N on O's site next to a vacancy of In in bixbyite In2O3 in Ia-3 (charge 0, spin 1, on the In site with 6 O at a mean 2.19 Å, about C1 symmetry, nucleus: In with 5 O at 2.10 to 2.20 Å and 1 N at 2.54 Å, 2.54 Å from the atom with the most spin) was studied in HSE06 (remark: the isotropic part lacks core polarization), where its A(¹¹⁵In) principal value (smallest in magnitude) equals 29.5 MHz, its intermediate-magnitude principal value of the ¹¹⁵In hyperfine tensor equals 30.8 MHz and its ¹¹⁵In hyperfine A-tensor eigenvalue with the largest absolute value equals 57.0 MHz.

Within HSE06, a complex of a C dopant on a P site and a C dopant on a P site in zinc-blende indium monophosphide in F4̄3m (charge +1, spin 1/2, about Cs symmetry, nucleus: In with 1 C at 2.35 Å, 2 P at 2.61 Å and 1 In at 3.08 Å, 3.75 Å from the atom with the most spin) (remark: this charge is never the stable one; the isotropic part lacks core polarization) is found to have an A(¹¹⁵In) principal value (smallest in magnitude) of 833 MHz, an intermediate-magnitude principal value of the ¹¹⁵In hyperfine tensor of 839 MHz and a ¹¹⁵In hyperfine A-tensor eigenvalue with the largest absolute value of 925 MHz.